We ran DFT (PBEsol) on SiGe (R-3m) and found that its theoretical band gap Eg is 0.2 eV. In the lab, Si0.5Ge0.5 (alloy, amorphous) shows an optical gap of 1.43 eV (film, hydrogenated a-Si,Ge:H, about 50 at.% Ge, magnetron sputtered, Tauc plot).
We ran HSE06 hybrid DFT on SnSi5Ge6 (Pmm2) (-1.5% uniaxial strain along [100]) (remark: doubtful: the step to a band edge, which was taken from another method's bands, may not hold here) and found that its theoretical band gap Eg is 0.7 eV.
When trigonal In2AlN3 (P3m1, trigonal) is calculated with DFT (PBE), the theoretical band gap Eg is 0.3 eV.
We ran DFT (PBEsol) on tetragonal Mn2PtPd5 (P4/mmm, tetragonal) and found that its theoretical band gap Eg is 0.0 eV.